Compound & Space group & System & Functional & Remark & Result & experimental value \\
\hline
ferroelectric LiTaO3 & R3c & - & Boltzmann equation in r2SCAN & - & Wigner coherence term as a fraction of the total lattice thermal conductivity at 300 K (r2SCAN, Boltzmann transport) 6.00 %; ratio of maximum to minimum directional lattice thermal conductivity at 300 K from the Boltzmann transport equation with the r2SCAN functional 1.39; minimum principal component of κ_ph(300 K) from the BTE at the r²SCAN level 5.95 W/m·K; mean ratio of phonon line width to phonon frequency at 300 K (DFT-BTE, r2SCAN) 2.60 %; average lattice thermal conductivity at 300 K (r2SCAN) 6.73 W/m·K & thermal conductivity 4.2 W/(m K) (single crystal) \\
tetragonal Pd5InAl2 & I4/mmm, #139 & - & r2SCAN & - & total magnetic moment per atom 0.00 Bohr magnetons per atom & - \\
cubic Li2WO4 & Fd-3m, #227 & temperature: 300 & r2SCAN+U & - & c-axis lattice thermal conductivity at 300 K from the Boltzmann transport equation with r2SCAN+U 1.93 W/m·K & - \\
tetragonal CuCd2GaTe4 & I-42m, #121 & - & AMSET without the carriers' screening of phonons (r2SCAN's bands fitted to HSE06's, with spin-orbit coupling) & - & Fröhlich scattering fraction for holes in the impurity-free crystal at 600 K 94 %; AMSET p-type PF_best/PF_worst at 600 K and the optimal doping for the best axis 1.0; maximum p-type power factor along the best axis at 600 K from AMSET 17.0 μW/(cm K²); AMSET electrical conductivity at 600 K for a hole concentration of 10¹⁹ cm⁻³ 53 S/cm; hole mobility at p = 10¹⁹ cm⁻³ and 600 K (AMSET) 33 cm² V⁻¹ s⁻¹ & - \\
hexagonal ThScSn & P6_3/mmc, #194 & - & Eliashberg theory (on r2SCAN's linear response, with PBEsol's spin-orbit correction) & - & λ⟨ω²⟩ (r2SCAN, with any SOC correction) 102 meV²; r2SCAN logarithmically averaged phonon energy ħω_log, with the spin-orbit coupling correction if any 11.1 meV & - \\
Tl2Cu2ZrTe4 & C222 & - & phonons at Γ and the response to a field (r2SCAN+rVV10) & - & total (electronic + ionic) dielectric constant passed to AMSET 26.5; effective PO phonon energy ħω_PO 7 meV & - \\
Y3VO6 & R-3 & - & r2SCAN+U+rVV10 & - & ΔE_f -3.60 eV per atom & - \\
orthorhombic LiMgInO3 & Imm2, #44 & - & BSE on r2SCAN & - & oxygen K-edge XANES linear dichroic signal 2.58 Mb; BSE core-exciton binding energy of the first O K-edge peak -0.4 eV & - \\
chalcopyrite BeGeN2 & - & - & G0W0@r2SCAN (with r2SCAN's spin-orbit coupling added) & - & theoretical minimum direct band gap (G0W0+SOC) 5.06 eV; theoretical difference between the direct and fundamental band gaps (G0W0+SOC) 0.06 eV & - \\
Ag2TeI4 & C2/m & - & HSE06 & - & theoretical minimum vertical gap between the valence and conduction bands 1.64 eV & - \\
cubic ZnSc2O4 & Fd-3m, #227 & - & r2SCAN, of the electrons alone, at long wavelengths & - & birefringence 0.000; RI 2.037 & - \\
triclinic FeMoO4 & P-1, #2 & - & HSE06 & - & theoretical bandgap 2.00 eV & - \\
rhombohedral K4BeP2 & R-3m, #166 & temperature: 300 & HSE06+D3 & - & lattice thermal cond. κ_latt ∥ c (T = 300 K, HSE06, Boltzmann eq.) 1.85 W/m·K & - \\
half-Heusler TiPtSn & F-43m & - & r2SCAN & - & lattice thermal conductivity along the a axis at 300 K from the Boltzmann transport equation with r2SCAN 18.55 W/m·K; r2SCAN lattice thermal conductivity κ_L in the b direction at 300 K from the phonon Boltzmann equation 18.55 W/m·K; c-axis lattice thermal conductivity at 300 K from the Boltzmann transport equation with r2SCAN 18.55 W/m·K; phonon mean free path at 50% cumulative lattice thermal conductivity at 300 K (BTE, r2SCAN) 143.7 nm; average lattice thermal conductivity κ_L at 300 K without isotope scattering (Boltzmann transport equation, r2SCAN) 19.04 W/m·K; four-phonon (4ph) share of scattering among the phonons responsible for heat transport at 300 K from the Peierls–Boltzmann equation in r2SCAN 5.0 % & - \\
tetragonal Pd8Ge & I4/mmm, #139 & - & r2SCAN+rVV10 & - & total magnetic moment per atom 0.00 Bohr magnetons per atom & - \\
tetragonal CuMg2InS4 & I-42m, #121 & - & a fit to the RPA's screening (on r2SCAN's bands) & - & range-separation parameter 1.22 Å⁻¹ & - \\
Ruddlesden–Popper SrNd2Al2O7 & - & (1 0 0) surface plane & r2SCAN+rVV10 & - & E_surf 1.76 J m-2 & - \\
trigonal Mg3BiSb & P3m1, #156 & - & r2SCAN & - & bulk modulus 43 GPa & - \\
tetragonal Cu2GaBS4 & I-4, #82 & - & r2SCANh & - & theoretical bandgap 2.91 eV & - \\
monoclinic Ca8Fe5Al3O20 & Pm, #6 & - & r2SCAN+U & - & crystallographic density D_x 3.81 g cm⁻³; decomposition energy (negative if stable) 3 meV/atom & - \\
tetragonal AgCuInGaTe4 & I-4, #82 & - & r2SCAN+rVV10 & - & largest principal value of the r2SCAN BTE lattice thermal conductivity tensor at 300 K 3.59 W/m·K & - \\
cubic KNa2Sb & Fm-3m, #225 & (1 1 1) surface plane & r2SCAN & may be polar & E_surf 0.44 J m-2 & - \\
Fe4AlSi3 & P4/mmm & - & r2SCAN, from the optical spectrum & - & plasma frequency ω_p of the free electrons 4.65 eV & - \\
orthorhombic Ca3VO6 & Cmc2_1, #36 & - & r2SCAN & - & rigidity modulus 36 GPa; modulus of elasticity in tension 93 GPa & - \\